Computed values

- AlBaGe [P6̄m2, #187], r2SCAN-relaxed structure: r2SCAN + Boltzmann transport with a constant mean free path (remark: this method missed its lab check; the lattice has imaginary phonons at 295 K in one or more functionals; so anisotropic that a polycrystal's value can lie far from the mean) ordinary Hall effect (OHE) coefficient in a weak a-axis magnetic field at 295 K (negative for electrons) 3.17 ×10⁻¹⁰ m³/C, weak-field ordinary Hall constant at 295 K for a c-axis field (positive if hole-like) -3.11 ×10⁻¹⁰ m³/C, 295 K ordinary Hall coeff. (low field, avg. over directions, − for electrons, + for holes) 1.08 ×10⁻¹⁰ m³/C
- an adlayer of N(CH3)2 on Al/Co-terminated CoAl(110), 0.91 nm² cell: optB88-vdW//rev-vdW-DF2 (remark: not checked against measurements; the surface itself rearranges; at best metastable in rev-vdW-DF2; a forced packing, past saturation) ΔEf per adsorbate at θ = 8.8 nm⁻² (ref. CH₄(g), NH₃(g), H₂(g)) 3.70 eV
- CHC(CH)O adsorbed on Ru(10-15): rev-vdW-DF2 net charge of the adsorbed species by Bader analysis -1.01 e, ΔWF on adsorption, 1.35 nm² per adsorbate 0.02 eV, highest unscaled harmonic adsorbate frequency ω_max 2965 cm⁻¹
- alpha-quartz SiO2 [P3221], B on Si's site next to C on Si's site, charge 0, C1 symmetry, atom: the defect's C, with 3 O as neighbours: r²SCAN on-site force constant along the stiffest axis (all other atoms fixed) 94.9 eV/Å², on-site force constant along the intermediate principal axis (all other atoms fixed) 50.3 eV/Å², minimum principal value of the onsite force-constant tensor Φii (all other atoms clamped) 21.2 eV/Å²
- gaseous Nb(OMe)2⁻, triplet, anion of: dimethoxoniobium: ωB97M-V//ωB97X-D3(BJ) (remark: the singlet is spin-contaminated, so the true gap is probably about twice this) triplet-to-singlet electronic energy change 0.38 eV
- acac/Cu(111), 1.41 nm² cell, acac: acetylacetonate: RPBE//rev-vdW-DF2 (remark: not checked against measurements) ΔEf per adsorbate at θ = 0.7 nm⁻² (ref. CH₄(g), H₂O(g), H₂(g)) 7.06 eV, ΔEf per adsorbate at θ = 1.4 nm⁻² (ref. CH₄(g), H₂O(g), H₂(g)) 7.10 eV, ΔEf per adsorbate at θ = 2.1 nm⁻² (ref. CH₄(g), H₂O(g), H₂(g)) 7.19 eV, ΔEf per adsorbate at θ = 2.8 nm⁻² (ref. CH₄(g), H₂O(g), H₂(g)) 7.27 eV, ΔEf per adsorbate at θ = 3.5 nm⁻² (ref. CH₄(g), H₂O(g), H₂(g)) 7.43 eV, ΔEf per adsorbate at θ = 4.3 nm⁻² (ref. CH₄(g), H₂O(g), H₂(g)) 7.70 eV
- the gas-phase reaction [Hf(SiH3)4]2 → 2 Hf(SiH3)4: PBE0-D3(BJ) (remark: not checked against measurements) ΔH_diss at 298 K 514.8 kJ/mol, entropy of reaction, ΔS_rxn (T = 298 K, P = 1 bar) 371 J/(mol K)
- gaseous WCl2Br3, name: tribromodichlorotungsten: binary-encounter-Bethe (BEB) theory on Hartree-Fock orbitals with an ωB97M-V threshold (remark: not checked against measurements; its ionization threshold is unsure; Hartree-Fock's electronic state may differ from DFT's) ⟨σ_ion v⟩ for Maxwellian electrons at kT_e = 2 eV 6e-16 m³/s, ⟨σ_ion v⟩ for Maxwellian electrons at kT_e = 3 eV 4.8e-15 m³/s, ⟨σ_ion v⟩ for Maxwellian electrons at kT_e = 5 eV 3.1e-14 m³/s, ⟨σ_ion v⟩ for Maxwellian electrons at kT_e = 10 eV 1.6e-13 m³/s
- In₃Mg [Pm3̄m, #221], r2SCAN-relaxed structure: HSE06 + Boltzmann transport with a constant mean free path (remark: not checked against measurements) orbital MR (B ⊥ I, Bλ = 100 T nm, three-axis average) 1.8 %, orbital MR (B ⊥ I, Bλ = 1000 T nm, three-axis average) 43 %, orbital magnetoresistance with field parallel to current (average of three axes, B times mean free path = 100 T nm) 0.81 %, orbital magnetoresistance with field parallel to current (average of three axes, B times mean free path = 1000 T nm) 14 %
- monoclinic Hf₀.₅Zr₀.₅O₂, space group P21/c, with Gd on 12.5% and Nb on 12.5% of cation sites, no applied stress, one SQS realization with cell contents Hf₁₂Zr₁₂Gd₄Nb₄O₆₄: r2SCAN+rVV10 (remark: not checked against measurements) energy relative to the polar orthorhombic Pca2_1 phase -14.2 meV per formula unit
- halite-type ZnO with beryllium replacing 25% of the host cations, no applied stress, one SQS realization with cell contents Zn₃₆Be₁₂O₄₈: HSE06 on r2SCAN+rVV10 geometries (remark: the same calculation in r2SCAN+rVV10 missed its lab check) ΔE relative to wurtzite 368.5 meV per formula unit
- the reaction CH2CH(CH)O* + O* → CHCH(CH)O* + OH* on Ir(211): rev-vdW-DF2 d(C–H) at the transition state for the bond being cleaved 1.44 Å, transition-state H–O distance for the bond being formed 1.23 Å, magnitude of the TS imaginary frequency with the slab atoms held fixed 1616 cm⁻¹, net adsorbate charge at the transition state from Bader analysis -1.32 e, zero-point energy correction to the forward activation energy -0.17 eV
- bare amorphous HfO2, etch step Cl2(g) → Cl (on 1 Hf and 1 O) + Cl (on 1 Hf) (Cl2 breaking its Cl-Cl bond), 1.19 nm² cell: HSE06-D3(BJ)//r2SCAN+rVV10 (remark: not checked against measurements; one patch of a glass that a learned potential made) activation energy from the adsorbed state 0.08 eV, transition-state energy vs. reactants at infinite separation -0.66 eV, reverse barrier 0.88 eV
- gas-phase dissociation iPr-fmd → (CH3)2CHNCH + NiPr, parent molecule: the neutral radical of the N,N'-diisopropylformamidinato ligand: CCSD(T)//ωB97X-D3(BJ) (remark: not checked against measurements) D_0 3.63 eV
- wurtzite-type GaN with magnesium substituted on 8.33% and germanium on 8.33% of the cation sites, no applied stress, one SQS realization with cell contents Ga₄₀Mg₄Ge₄N₄₈: r2SCAN+rVV10 average Born effective charge of Ga perpendicular to the c axis 2.64 e, average Born effective charge of Ga, ∥ c 2.77 e, average Born effective charge of Mg perpendicular to the c axis 1.85 e, average Born effective charge of Mg, ∥ c 2.00 e, average Born effective charge of Ge perpendicular to the c axis 3.12 e, average Born effective charge of Ge, ∥ c 3.12 e
- hexagonal GaN, complex of a Ga-site vacancy and a Si-for-Ga substitution, charge 0, spin 1, about C1 symmetry, nucleus: Ga with 4 N at 1.93 to 1.95 Å, 1.93 Å from the atom with the most spin: DD-PBE0 on HSE06 geometries (remark: the ground state is unsure) e²qQ/h for ⁶⁹Ga 8.96 MHz, spin-up minus spin-down electron count in the atom's Voronoi cell -0.001 electrons